Computed values

crystal	method	remark	upper bound on log10(k∞/s⁻¹) at 200 °C	upper bound on log10(k∞/s⁻¹) at 300 °C	upper bound on log10(k∞/s⁻¹) at 400 °C
gas-phase reaction GeCl2(OiPr)2 → GeCl2(OiPr) + OiPr	a collision-limit estimate on ωB97M-V//PBE0-D3(BJ)	not checked against measurements	-19.7	-12.7	-7.7
the gas-phase reaction [La(SH)3]2 → 2 La(SH)3	a collision-limit estimate on PBE0-D3(BJ)	not checked against measurements	-9.6	-4.4	-0.8